First-principles data

CdPbAsCl in P3m1, on the lattice of CdPbPCl by rev-vdW-DF2 => electronic density of states near the Fermi level (within about 0.2 eV) 0.195 states/eV per atom
Ga2NP in No. 156, -4.5% equibiaxial strain in (0001), other strain components zero by DFT (r2SCAN) => electronic density of states near the Fermi level (within about 0.2 eV) 0.078 states/eV per atom
potassium silver cobalt fluoride K2AgCoF6 in No. 225, (001) biaxial strain, ε = +1% by DFT (PBE) (remark: doubtful: the cells may differ in a second way, such as a distortion that only some of them made, so their differences needn't come from the stated change) => electronic density of states near the Fermi level (within about 0.2 eV) 0.683 states/eV per atom, spin polarisation near the Fermi level -57.65 %, largest single-site spin moment (m_max) 2.703 μ_B, strain energy per atom -5.492 meV atom⁻¹, mean in-plane stress σ_∥ (positive = tensile) 0.613 GPa
SnIn2Se4 in I-4m2 by DFT (r2SCAN) => electronic density of states near the Fermi level (within about 0.2 eV) 0.213 states/eV per atom